Calculated properties

Q: What does HSE give for TlHf2TaO8 (P1)?
A: The calculated smallest direct band-gap energy Eg,dir is 4.24 eV.